Simulation summary

KPuSiSe4 in P-1 / r²SCAN+rVV10 / net magnetic moment μ: 0.71 Bohr magnetons per atom
MnCs2Br2Cl4 in I4/mmm / r²SCAN+U+rVV10 / Bader volume averaged over Cs sites: 35.1 Å^3 / Bader volume averaged over Mn sites: 8.8 Å^3 / Bader volume averaged over Br sites: 35.1 Å^3 / Bader volume averaged over Cl sites: 29.9 Å^3
Zn5La2Si in Cmcm / r²SCAN / avg. Bader charge (La): 1.45 e / avg. Bader charge (Zn): -0.35 e / avg. Bader charge (Si): -1.13 e
CrB-type CoTh / r²SCAN / stiffness matrix element C44: 44.5 GPa / stiffness matrix element C55: 18.4 GPa / stiffness matrix element C66: 6.3 GPa
C4H8CdCl2N8 in P2_1/c / r²SCAN+rVV10 / shortest N–H distance: 1.01 Å / shortest C–N distance: 1.18 Å / shortest H–Cl distance: 2.24 Å / shortest Cd–N distance: 2.30 Å
InY2N in Cmcm / r²SCAN / plasma energy ħω_p: 3.39 eV / Fermi velocity v_F (rms): 5.41 ×10⁵ m/s / electrical resistivity times electron MFP: 24.5 ×10⁻¹⁶ Ω m² / ħω_p,min: 2.37 eV / Drude plasma energy (maximum over directions): 4.79 eV / product of resistivity and electron mean free path along the most favourable axis: 13.6 ×10⁻¹⁶ Ω m²
Ir3SrBa4O12 in C2/m / r²SCAN / largest magnetic moment from the spin density integrated over an atomic sphere: 0.68 μ_B
LuPmSe3 in Cmcm / HSE (remark: 4f levels left out) / calculated VBM–CBM gap: 1.08 eV
Rh5CoTa2 in Pbam / r²SCAN / principal EFG component V_zz at the Ta site: -1.40 ×10²¹ V/m² / η_Q(Ta): 0.73 / Ta quadrupolar coupling magnitude: 107 MHz / highest pure quadrupole resonance frequency of tantalum: 21.6 MHz / principal EFG component V_zz at the Co site: -3.56 ×10²¹ V/m² / η_Q(Co): 0.70
In3ZnZr5 in P6_3/mcm / r²SCAN / Zr 4d partial density of states at the Fermi level per eV per Zr atom: 1.03 / Zn 3d partial density of states at the Fermi level per eV per Zn atom: 0.013 / In 5s partial density of states at the Fermi level per eV per In atom: 0.017 / In 5p partial density of states at the Fermi level per eV per In atom: 0.28
In2MgLa2 in P4/mbm / r²SCAN / G-modulus: 26.7 GPa / Young's modulus: 67.4 GPa / Poisson coefficient: 0.26 / crystal density: 5.72 g cm⁻³ / bulk modulus B: 46.6 GPa / universal anisotropy index A^U: 0.68
In2ZnPt2 in P-3m1 / r²SCAN / reflectivity (450 nm): 54 % / reflectivity (550 nm): 46 % / reflectivity (633 nm): 39 % / reflectivity (650 nm): 41 %
PbAt2 in R-3m / r²SCAN+rVV10 / ΔE(VB1–VB2): 0.61 eV
UCe3K3S8 in R-3m / r²SCAN+rVV10 / electron band mass: 7.00 m_e
Li2ZnGeS4 in Pna21 / r²SCAN / number of electrons in occupied 3d states per Zn atom: 10 / occupied Zn 3d band centre relative to the VBM: -5.69 eV / number of electrons in occupied 4s states per Ge atom: 1.2 / occupied Ge 4s band centre relative to the VBM: -9.71 eV / number of electrons in occupied 4p states per Ge atom: 2.2 / number of electrons in occupied 3p states per S atom: 4.9
Ni2TaTe3 in P2_1/m / r²SCAN+rVV10 / ε_2 at 3 eV excluding the intraband (Drude) term: 12 / ε_2 at 5 eV excluding the intraband (Drude) term: 9.6